Formula  Symmetry  Case  Theory  Remark  Result
InGaAl2P2Sb2  No. 8  (010) surface, 8.3 Å film  HSE06@PBE  -  electron affinity (EA) 3.50 eV
cotunnite-type MnF2  -  (001) surface, 3.4 Å film  r²SCAN+rVV10  not the ground state  net magnetization 1.67 Bohr magnetons per atom
Hf2Zn3  No. 63  -  r2SCAN  -  E_form -0.24 eV per atom
MnFe2CoNi2  No. 99  (110) surface, 5.2 Å film  HSEsol  doubtful: it includes the strain energy of another functional's geometry  specific surface energy 1.61 J/m^2
Ta6Zn7  No. 166  (10-11) surface, 4.3 Å film  PBEsol  -  specific surface energy 2.44 J/m^2
Ge3Si2C  No. 119  neutral Ge-site vacancy (next to 4 Si), 54-atom cell, from the pure elements  PBEsol  -  ΔEf 1.39 eV
YAuGa6  No. 123  neutral Y-on-Ga antisite (next to 5 Ga), 32-atom cell  TM  -  near-Fermi-level density of states (DOS, window half-width ≈ 0.4 eV) 0.317 states/eV per atom
MgCd3SSe3  Cm  -  PET-MAD-S 1.6 (machine-learned potential)  -  E_form -0.96 eV per atom
CaPS3  No. 12  ultrathin sheet, 1 layer  rev-vdW-DF2  -  theoretical E_gap 2.57 eV
MgZn4S4Se  Imm2  -  r2SCAN  -  unit-cell parameter a 3.886 Å; cell length b 3.886 Å; c-axis lattice parameter 27.52 Å
Fe2Si  No. 123  -  SevenNet-0 (machine-learned potential)  -  cell volume per atom 10.8 Å³/atom
ZrPdIn5  No. 123  neutral Zr-on-Pd antisite, 28-atom cell, from the pure elements  LDA  doubtful: it includes the strain energy of another functional's geometry  ΔEf 1.16 eV